At the transition-state theory on optB88-vdW//r²SCAN+rVV10 level, the reaction O-H* + MoF6 → O-MoF5* + HF at a full inhibitor layer of ethanol (bound by EtOH + OH* → C2H5O* + H2O; 5.4 per nm²), less one molecule per cell, on a-Al$_2$O$_3$ (7.2 OH/nm²) (lateral cell area 1.11 nm², under 10 Pa of gas) (remark: not checked against measurements; one patch of a glass that a learned potential made; the slab has a lower form; with estimated vibrations) shows a base-10 logarithm of the per-site net rate in s⁻¹ at 250 °C, assuming no competing reactions of -5.7, a base-10 logarithm of the per-site net rate in s⁻¹ at 400 °C, assuming no competing reactions of -4.7 and a base-10 logarithm of the per-site net rate in s⁻¹ at 550 °C, assuming no competing reactions of -4.1.